Simulation summary

[DFT-PBEsol] CaNiN (#123): electrical resistivity of a square nanowire 8 nm wide at 300 K = 3.2 micro-ohm cm, electron–phonon resistivity ρe-ph at 300 K times mass density = 15.4 μΩ cm g/cm³
[r²SCAN+rVV10] Li5BaCd (#123): volume = 25.7 Å3/atom
[DFT-r2SCAN] Ti6AuIn (Fm-3m): volume = 17.8 Å3/atom
[DFT-r2SCAN] Ni4P5S3 (#146): volume = 14.0 Å3/atom
[DFT-HSE06] Ba2SrSc2O6 (#139): calculated minimum vertical gap between the valence and conduction bands = 4.03 eV
[r²SCAN+D4] TeSe2 (C2): volume = 29.3 Å3/atom
[an independent-particle absorption spectrum (r²SCAN, shifted to HSE06's gap)] Sr2NCl (#166): birefringence at 589 nm = 0.004, index of refraction at 589 nm = 2.15, calculated absorption onset relative to the band gap = 0.02 eV
[r²SCAN, from the optical spectrum] Ag4CoScO4 (#10): Drude plasma energy ħω_p = 3.11 eV